DFT results

Crystal & Method & Remark & Result \\
\hline
Al(CH$_{3}$)$_{2}$Cl* → Al(CH$_{3}$)$_{2}$* + Cl* on Mo(110) & harmonic transition-state theory on rev-vdW-DF2 & this method missed its lab check on barriers; it probably has a faster way to split & log10 of the forward rate constant in s⁻¹ at 200 °C 12.6; log10 of the forward rate constant in s⁻¹ at 300 °C 12.7; log10 of the forward rate constant in s⁻¹ at 400 °C 12.7; lg(k$_{rev}$/s⁻¹) at 300 °C, site-normalised, unit coverages 8.2; common logarithm of the reaction probability per molecule striking the surface from the gas at 300 °C 0.0 \\
CH$_{3}$CH$_{2}$C* → CH$_{3}$CHC* + H* on Ru(10$\bar{1}$5) & harmonic transition-state theory on RPBE//rev-vdW-DF2 & - & log10 of the forward rate constant in s⁻¹ at 200 °C 10.3; log10 of the forward rate constant in s⁻¹ at 300 °C 10.7; log10 of the forward rate constant in s⁻¹ at 400 °C 11.0; lg(k$_{rev}$/s⁻¹) at 300 °C, site-normalised, unit coverages 7.8 \\